Calculated properties

Crystal & System & Method & Remark & Result \\
\hline
amorphous ternary oxide containing gallium and zinc in a mole ratio of 5 to 1 & O atom (bonded to 2 Ga and 1 Zn; 3.94 Å from the defect) at interstitial H (charge -1; as H on metal; nearest metals Ga at 1.7 Å, Ga at 1.9 Å, Ga at 2.7 Å, Ga at 3.3 Å and Ga at 3.4 Å) & r2SCAN & such values missed their lab check; a learned potential made the glass; usually not the lowest form at this charge; the sign means little, as η is near 1 & quadrupole coupling C_Q of ¹⁷O 4.35 MHz; field-gradient asymmetry η 0.94 \\
In-Ga-Zn oxide (amorphous, 2:3:1 metal atomic ratio) & O atom (bonded to 2 In and 1 Ga; 3.28 Å from the defect) at an O vacancy (charge 0; the missing O was bonded to 2 In and 2 Ga; nearest metals Ga at 1.7 Å, In at 1.9 Å, Ga at 2.6 Å, In at 2.7 Å and Ga at 3.6 Å) & HSE06 on r2SCAN geometries & such values missed their lab check; a learned potential made the glass & quadrupole coupling C_Q of ¹⁷O 5.58 MHz \\
amorphous ternary oxide containing indium and zinc in a mole ratio of 2 to 1 & O atom (bonded to 2 In and 2 Zn; to 2 In and 1 Zn without the defect; 3.12 Å from the defect) at interstitial H (charge -1; as H on metal; nearest metals Zn at 1.6 Å, Zn at 2.2 Å, Zn at 2.7 Å, In at 2.8 Å and Zn at 3.0 Å) & r2SCAN & such values missed their lab check; a learned potential made the glass; usually not the lowest form at this charge; includes a lasting rearrangement of the glass & quadrupole coupling C_Q of ¹⁷O 3.91 MHz; field-gradient asymmetry η 0.45 \\
Ga2O3 in the amorphous phase & O atom (bonded to 3 Ga; 2.83 Å from the defect) at an O vacancy holding one H (charge +1; as H on metal; the missing O was bonded to 3 Ga; nearest metals Ga at 1.8 Å, Ga at 2.2 Å, Ga at 2.3 Å, Ga at 3.1 Å and Ga at 3.6 Å) & r2SCAN & such values missed their lab check; a learned potential made the glass & quadrupole coupling C_Q of ¹⁷O 5.23 MHz; field-gradient asymmetry η 0.65 \\
In-Ga-Zn oxide (amorphous, 1:4:1 metal atomic ratio) & O atom (bonded to 1 Ga and 2 Zn at 1.82 to 2.03 Å), defect-free, quenched sample 5 & HSE06 on r2SCAN geometries & such values missed their lab check; a learned potential made the glass & quadrupole coupling C_Q of ¹⁷O 4.83 MHz \\
amorphous ternary oxide containing indium and gallium in a mole ratio of 1 to 5 & O atom (bonded to 3 Ga; 3.51 Å from the defect) at interstitial H (charge -1; as a hydroxyl; nearest metals Ga at 2.3 Å, Ga at 2.8 Å, Ga at 2.8 Å, Ga at 2.8 Å and Ga at 3.2 Å) & r2SCAN & such values missed their lab check; a learned potential made the glass; the structure isn't a minimum in HSE06; metals trap two of the electrons, and in HSE06 such forms are almost never as stable as charge +1 & quadrupole coupling C_Q of ¹⁷O 4.35 MHz; field-gradient asymmetry η 0.20 \\
amorphous ternary oxide containing gallium and zinc in a mole ratio of 1 to 1 & O atom (bonded to 2 Ga and 1 Zn at 1.84 to 2.01 Å) (the higher in coupling of 2 such), defect-free, quenched sample 8 & r2SCAN & such values missed their lab check; a learned potential made the glass & quadrupole coupling C_Q of ¹⁷O 4.76 MHz; field-gradient asymmetry η 0.51 \\
amorphous ternary oxide containing indium and gallium in a mole ratio of 1 to 2 & O atom (bonded to 1 In and 2 Ga at 1.85 to 2.22 Å), defect-free, quenched sample 8 & HSE06 on r2SCAN geometries & such values missed their lab check; a learned potential made the glass & quadrupole coupling C_Q of ¹⁷O 5.92 MHz \\
amorphous ternary oxide containing indium and gallium in a mole ratio of 2 to 1 & O atom (bonded to 1 In and 2 Ga; 2.95 Å from the defect) at interstitial H (charge +1; as a hydroxyl; nearest metals In at 2.5 Å, In at 2.6 Å, Ga at 2.6 Å, In at 3.0 Å and In at 3.3 Å) & LAK on r2SCAN geometries & such values missed their lab check; a learned potential made the glass & quadrupole coupling C_Q of ¹⁷O 5.39 MHz \\
In-Ga-Zn oxide (amorphous, 3:2:1 metal atomic ratio) & O atom (bonded to 2 In and 1 Ga; 1.63 Å from the defect) at interstitial H (charge +1; as a hydroxyl; nearest metals In at 2.6 Å, In at 2.6 Å, Ga at 2.6 Å, Ga at 2.7 Å and In at 3.0 Å) & HSE06 on r2SCAN geometries & such values missed their lab check; a learned potential made the glass & quadrupole coupling C_Q of ¹⁷O 3.23 MHz \\
In-Ga-Zn oxide (amorphous, 2:1:3 metal atomic ratio) & O atom (bonded to 2 In, 1 Ga and 1 Zn; 2.83 Å from the defect) at interstitial H (charge +1; as a hydroxyl; nearest metals Ga at 2.5 Å, In at 2.5 Å, Ga at 2.8 Å, Zn at 2.9 Å and In at 2.9 Å) & r2SCAN & such values missed their lab check; a learned potential made the glass; the sign means little, as η is near 1 & quadrupole coupling C_Q of ¹⁷O 2.80 MHz; field-gradient asymmetry η 0.95 \\
In-Ga-Zn oxide (amorphous, 3:1:1 metal atomic ratio) & O atom (bonded to 1 In, 1 Ga and 2 Zn; 3.43 Å from the defect) at interstitial H (charge +1; as a hydroxyl; nearest metals Ga at 2.4 Å, Zn at 2.4 Å, Zn at 2.7 Å, In at 3.0 Å and In at 3.2 Å) & r2SCAN & such values missed their lab check; a learned potential made the glass & quadrupole coupling C_Q of ¹⁷O -1.83 MHz; field-gradient asymmetry η 0.41 \\
amorphous ternary oxide containing gallium and zinc in a mole ratio of 1 to 2 & O atom (bonded to 2 Ga and 2 Zn; to 1 Ga and 2 Zn without the defect; 2.94 Å from the defect) at interstitial H (charge -1; as a hydroxyl; nearest metals Ga at 2.4 Å, Ga at 2.5 Å, Zn at 2.8 Å, Ga at 2.8 Å and Zn at 3.3 Å) & r2SCAN & such values missed their lab check; a learned potential made the glass; it may ionize in a larger cell; metals trap two of the electrons, and in HSE06 such forms are almost never as stable as charge +1; includes a lasting rearrangement of the glass; the sign means little, as η is near 1 & quadrupole coupling C_Q of ¹⁷O -3.49 MHz; field-gradient asymmetry η 0.97 \\
amorphous In-Ga oxide (In:Ga = 3:1) & O atom (bonded to 3 In and 1 Ga; to 2 In and 1 Ga without the defect; 3.97 Å from the defect) at interstitial H (charge -1; as H on metal; nearest metals In at 1.8 Å, Ga at 2.1 Å, In at 2.7 Å, In at 2.9 Å and In at 3.3 Å) & LAK on r2SCAN geometries & such values missed their lab check; a learned potential made the glass; usually not the lowest form at this charge & quadrupole coupling C_Q of ¹⁷O 3.25 MHz \\
In-Ga-Zn oxide (amorphous, 1:3:6 metal atomic ratio) & O atom (bonded to 1 Ga and 2 Zn; 2.89 Å from the defect) at interstitial H (charge -1; as H on metal; nearest metals Zn at 1.6 Å, Zn at 1.7 Å, Zn at 2.9 Å, Zn at 3.1 Å and Zn at 3.2 Å) & HSE06 on r2SCAN geometries & such values missed their lab check; a learned potential made the glass; usually not the lowest form at this charge; includes a lasting rearrangement of the glass & quadrupole coupling C_Q of ¹⁷O 4.68 MHz \\
amorphous ternary oxide containing indium and gallium in a mole ratio of 1 to 1 & O atom (of a hydroxyl; neighbours In at 2.14 Å (which has 5 O), In at 2.19 Å (5 O), In at 2.34 Å (5 O); H at 1.020 Å; 1.02 Å from the defect) at interstitial H (charge -1; as a hydroxyl; nearest metals Ga at 2.5 Å, In at 2.5 Å, In at 2.7 Å, In at 2.7 Å and In at 2.8 Å) & LAK on r2SCAN geometries & such values missed their lab check; a learned potential made the glass; it may ionize in a larger cell; metals trap two of the electrons, and in HSE06 such forms are almost never as stable as charge +1; includes a lasting rearrangement of the glass; the sign means little, as η is near 1 & quadrupole coupling C_Q of ¹⁷O -3.53 MHz; field-gradient asymmetry η 0.80 \\